Computed values

## GeSi3C3Sn [#156], neutral tin antisite on the germanium site, 32-atom host supercell, chemical potentials taken from the elemental phases
PBE+D3(BJ) results
remark: doubtful: it includes the strain energy of another functional's geometry
E_form: 1.53 eV

## Mo3NbS8 [#25], neutral niobium antisite on the molybdenum site (site 3 of 3), 24-atom host supercell, chemical potentials taken from the elemental phases
PBE+D3(BJ) results
E_form: -0.43 eV

## alpha-cristobalite SiO2 [P41212], neutral O vacancy, 24-atom cell, Si-rich
GGA-PBEsol results
remark: doubtful: it includes the strain energy of another functional's geometry
E_form: 0.91 eV

## Ti2BSn [#194], neutral titanium vacancy, 32-atom host supercell, chemical potentials taken from the elemental phases
PET-OMat-S (machine-learned potential) results
E_form: 5.00 eV